DFT results

When a Cd atom occupying a Zn lattice site (CdZn) in zinc metagermanate (space group Pnma, orthorhombic) (substituted fraction x = 1/8) is calculated with r²SCAN+D3(BJ)-ATM+SOC (remark: doubtful: the cell isn't fully relaxed), the energy of substitution is 0.89 eV.

We ran r²SCAN on Pd substituting for Pt (10-fold site) in MoPt2Si3 (space group Pmc21) (1 in 8) and found that its density of states N(E) averaged over approximately EF ± 0.4 eV is 0.206 states/eV per atom.

When a neutral Ru vacancy (VRu) (next to 8 Hf) in Hf3 Ru4 Zr1 (space group Pmmm, orthorhombic) (32-atom supercell, referenced to the pure elements) is calculated with r²SCAN+D3(BJ), the E_f is 2.69 eV.

We ran r²SCAN+SOC on neutral C at an interstitial site (C_{i}) in Ag1 Hf2 Pd3 (space group P4mm, tetragonal) (supercell of 24 atoms) and found that its density of states N(E) averaged over approximately EF ± 0.4 eV is 0.312 states/eV per atom.

Measurements on SnO2 (P42/mnm) find an ionisation energy of 8.6 eV. When tin dioxide(001) (space group Pnma, orthorhombic) (film thickness 16.9 Å) is calculated with HSE, the ionization energy is 9.24 eV.

When a Cd atom occupying an Ag lattice site (CdAg) (site 3 of 3) in Ag5 Zr1 (space group P4/mmm, tetragonal) (substituted fraction x = 1/20) is calculated with HSE, the density of states N(E) averaged over approximately EF ± 0.4 eV is 0.450 states/eV per atom.

We ran MS-PBEl on neutral N at an interstitial site (N_{i}) in Ag2 Al9 Ca3 (space group C2/m, monoclinic) (supercell of 28 atoms) and found that its density of states N(E) averaged over approximately EF ± 0.4 eV is 0.249 states/eV per atom.

When Cl5 Ni1 Rb2 (space group I4mm, tetragonal) is calculated with r²SCAN, the maximum local spin moment is 0.853 Bohr magnetons.

When Ca4 Ni1 (space group R-3m, rhombohedral) is calculated with LDA, the density of states N(E) averaged over approximately EF ± 0.4 eV is 0.720 states/eV per atom.

When a Sb atom occupying a Bi lattice site (SbBi) in Bi4 Cu3 La3 (space group I-43d, cubic) (substituted fraction x = 1/16) is calculated with DD-r²SCANH+SOC, the theoretical widest DOS gap near the Fermi level EF is 0.425 eV and the theoretical energy separation between the highest filled and lowest empty states is 0.425 eV.

When Ni2 Ti3 W1 (space group P4/mmm, tetragonal) is calculated with PET-OMat-S (machine-learned potential), the wavenumber of the lowest-lying optical phonon at the Brillouin zone centre (negative if imaginary) is 87.96 cm⁻¹.

When Nb substituting for Mo in ScHfMo4 (space group F-43m) (1 in 16) is calculated with rev-vdW-DF2, the density of states N(E) averaged over approximately EF ± 0.4 eV is 0.887 states/eV per atom.

We ran PET-OMat-S (machine-learned potential) on As1 Ga3 In1 P1 Sb2 (space group I2_12_12_1, orthorhombic) and found that its longitudinal acoustic velocity (polycrystalline average) is 4.210 km s⁻¹, its speed of sound (shear waves, polycrystal) is 2.428 km s⁻¹ and its Debye temperature from elastic constants is 265.9 K.

We ran PBEsol+DMFT on As1 Hf1 Ti1 (space group I4/mmm, tetragonal) and found that its largest persistent d-electron local moment in the paramagnet is 0.194 Bohr magnetons, its max. instantaneous d moment is 1.639 Bohr magnetons and its quasi-particle mass in units of the bare band mass is 1.187.

We ran GGA-PBEsol on a F atom occupying an O lattice site (FO) in C3 O1 Zr4 (space group Cmmm, orthorhombic) (substituted fraction x = 1/4) and found that its density of states N(E) averaged over approximately EF ± 0.4 eV is 0.260 states/eV per atom.

We ran HSE on Ge2 Sb1 Te4 (space group C2/m, monoclinic) (remark: doubtful: it includes the strain energy of another functional's geometry) and found that its enthalpy of formation is -0.01 eV atom⁻¹.

We ran r²SCAN on Co2 Nb1 Ta1(010) (space group P2_1/m, monoclinic) (film thickness 3.9 Å) and found that its theoretical Eg is 0.00 eV.

When a neutral Ni vacancy (VNi) (next to 6 Ge, 3 Ni and 4 Pt) in Ge4 Ni4 Pt3 (space group P3m1, trigonal) (supercell of 33 atoms) is calculated with BEEF-vdW, the density of states N(E) averaged over approximately EF ± 0.4 eV is 0.468 states/eV per atom.

We ran r²SCAN+D3(BJ) on a two-dimensional crystal of Hf1 S9 Se1 Sn4 (space group Cm, monoclinic) (number of layers: 1) and found that its directionally averaged hole effective mass (harmonic mean) is 0.314 m_e.

Measurements on In2O3 (Ia-3) find an ionisation energy of 8.15 eV. When indium(III) oxide(11-20) (space group R-3, rhombohedral) (film thickness 11.1 Å) is calculated with r²SCAN, the ionization energy is 6.97 eV.

When Ca3 S1 Te2 (space group P-3m1, trigonal) is calculated with GLLB-SC, the theoretical lowest direct band-gap energy E_dir is 3.908 eV.

When a neutral Zr vacancy (VZr) in Bi2 Hf3 Ni1 Zr3 (space group P31m, trigonal) (supercell of 27 atoms) is calculated with HSE, the density of states N(E) averaged over approximately EF ± 0.4 eV is 0.587 states/eV per atom.

When F4 La2 S2 Sr1(100) (space group I4/mmm, tetragonal) (film thickness 6.0 Å) is calculated with HSE, the ionization energy is 5.00 eV.

When Cu1 Rh2 Sc4 Zn1 (space group R-3m, rhombohedral) is calculated with r²SCAN, the density of states N(E) averaged over approximately EF ± 0.2 eV is 0.614 states/eV per atom.

When Au4 Zn1(0001) (space group R-3m, rhombohedral) (film thickness 11.4 Å) is calculated with r²SCAN+D4, the surface energy is 1.00 J m-2.

We ran HSE on B3 Ir2 (space group P6_3/mmc, hexagonal) (remark: doubtful: it includes the strain energy of another functional's geometry) and found that its enthalpy of formation is -0.19 eV atom⁻¹.

We ran HSE on the (110) surface of Zr8Au (space group I4/mmm) (13.5 Å film) and found that its theoretical Eg is 0.00 eV.

We ran GGA-PBEsol on C2 Nb2 V1 (space group C2/m, monoclinic) and found that its density of states N(E) averaged over approximately EF ± 0.2 eV is 0.470 states/eV per atom, its G_VRH is 139.8 GPa, its VRH-averaged elastic modulus E is 351.2 GPa, its Poisson's ratio (Hill) is 0.256, its longitudinal acoustic velocity (polycrystalline average) is 7.674 km s⁻¹ and its speed of sound (shear waves, polycrystal) is 4.394 km s⁻¹.

We ran GGA-PBEsol on a Zn atom occupying a Co lattice site (ZnCo) (11-fold site) in Co5 Ge3 Mn1 (space group P6_3/mcm, hexagonal) (substituted fraction x = 1/20) (remark: not the ground state) and found that its density of states N(E) averaged over approximately EF ± 0.4 eV is 0.985 states/eV per atom, its spin polarisation of the electronic states near the Fermi level is -12.80 %, its total spin magnetic moment of the cell is 13.82 Bohr magnetons and its maximum local spin moment is 2.501 Bohr magnetons.

When Al3 Cu1 Ni2(110) (space group P4/mmm, tetragonal) (film thickness 6.1 Å) is calculated with HSE03 (remark: doubtful: it includes the strain energy of another functional's geometry), the surface energy is 1.51 J m-2.

We ran HSE on an As atom occupying a Se lattice site (AsSe) in Ag2 Ba2 Ni1 O2 Se2 (space group I4/mmm, tetragonal) (substituted fraction x = 1/8) and found that its density of states N(E) averaged over approximately EF ± 0.4 eV is 0.121 states/eV per atom, its total spin magnetic moment of the cell is 8.054 Bohr magnetons and its maximum local spin moment is 1.739 Bohr magnetons.

When B1 Pt2 Rh4 Sc2(101) (space group I4/mmm, tetragonal) (film thickness 18.4 Å) is calculated with r²SCAN, the density of states N(E) averaged over approximately EF ± 0.2 eV is 0.861 states/eV per atom.